## monoclinic barium bromosilicate in C2/c
r²SCAN+rVV10 shifted to the HSE06 gap results
direct absorption edge (α = 1 μm⁻¹): 6.03 eV
calculated offset of the absorption onset above the band gap: 0.24 eV
direct absorption edge (α = 10 μm⁻¹): 6.44 eV
direct absorption coefficient at 589 nm: 0.00 per μm
maximum theoretical PV efficiency for a 0.5-micrometer-thick absorber (direct absorption only): 0.0 %

## tetragonal La2YPt4Ga3 in P-4m2
DFT (r2SCAN) results
worst-axis resistivity scaling figure of merit ρ0 × λ: 48.8 ×10⁻¹⁶ Ω m²

## trigonal Zr4Bi2AsP in P-3m1
DFT (r2SCAN) results
Zr-4d N(EF) per eV per Zr atom: 0.49
Bi-6s N(EF) per eV per Bi atom: 0.006
Bi-6p N(EF) per eV per Bi atom: 0.049
As-4s N(EF) per eV per As atom: 0.00
As-4p N(EF) per eV per As atom: 0.022
P-3p N(EF) per eV per P atom: 0.022

## Hf2Cu2In in P4/mbm
DFT (r2SCAN) results
shear modulus μ: 54.0 GPa
Young's modulus (Y): 143 GPa
lateral contraction ratio ν: 0.32
D_calc: 11.4 g/cm^3
K: 133 GPa
universal anisotropy factor AU: 5.0

## hexagonal Ba7Cu3 in P6_3mc
DFT (r2SCAN) results
interstitial electron count per f.u.: 0.10

## TiWNi14 in P4/mmm
DFT (r2SCAN) results
V/N: 11.0 Å3/atom

## rhombohedral MgNi9In2 in R-3m
DFT (r2SCAN) results
plasma energy ħω_p: 3.96 eV
rms band velocity at the Fermi level: 3.31 ×10⁵ m/s
ρ0 × λ: 12.3 ×10⁻¹⁶ Ω m²
plasma frequency along the direction where it is lowest: 2.77 eV
max. plasma freq.: 4.44 eV
resistivity scaling figure of merit ρλ for the best axis: 10.5 ×10⁻¹⁶ Ω m²

## tetragonal Sr8AuP5 in I-4
r²SCAN+rVV10 results
electron effective mass m*: 2.50 m_0